DFT-HSE06 run on hydrogen interstitial defect in amorphous In-Ga-Mg oxide of metal composition In:Ga:Mg = 1:1:1, 154-atom sample no. 4, Fermi level at the conduction band minimum, against ½H2 (remark: a learned potential made the glass; the activation energy is too high, to judge by measurements on In-Ga-Zn oxides) finished: combined formation (lowest) and long-range migration energy, E_f + Eb, in the +1 charge state = 0.64 eV
DD-PBE0 run on hydrogen interstitial defect in amorphous In-Al-Zn oxide of metal composition In:Al:Zn = 3:1:2, 154-atom sample no. 4, Fermi level at the conduction band minimum, against ½H2 (remark: a learned potential made the glass; the activation energy is too high, to judge by measurements on In-Ga-Zn oxides) finished: combined formation (lowest) and long-range migration energy, E_f + Eb, in the +1 charge state = 0.56 eV
HISS run on H interstitial in amorphous In-Ga-Sn-Zn-O with atomic ratio In:Ga:Sn:Zn = 2:1:1:2, 145-atom sample no. 5, Fermi level at the conduction band minimum, against ½H2 (remark: a learned potential made the glass; the activation energy is too high, to judge by measurements on In-Ga-Zn oxides) finished: combined formation (lowest) and long-range migration energy, E_f + Eb, in the +1 charge state = 0.38 eV
HISS run on interstitial hydrogen in amorphous Ga2O3, 180-atom sample no. 3, Fermi level at the conduction band minimum, against ½H2 (remark: a learned potential made the glass; the activation energy is too high, to judge by measurements) finished: combined formation (lowest) and long-range migration energy, E_f + Eb, in the +1 charge state = 1.17 eV